glassy InGaZnO4, Zn atom (neighbours O at 1.90, 1.97 and 2.03 Å; H at 1.71 Å; nearest metal Ga at 2.93 Å; 1.71 Å from the defect) at an O vacancy holding two H (charge 0; as two H on metals; the missing O was bonded to 2 In, 1 Ga and 1 Zn; nearest metals In at 2.1 Å, Zn at 2.2 Å, Ga at 2.3 Å, In at 2.6 Å and Zn at 3.0 Å) by HSE06 ΔSCF on r2SCAN geometries (remark: not checked against measurements; a learned potential made the glass) => Zn 2p core-level binding energy shift relative to the Zn average in the defect-free film 0.26 eV
zinc monoxide, As-for-Zn substitution, charge +3, atom: Zn with 4 O at 1.92 to 2.24 Å, 3.4 Å from the defect by HSE06 ΔSCF on r2SCAN geometries (remark: such values missed their lab check, which had only other elements) => Zn 2p binding energy shift with respect to the pristine bulk 1.58 eV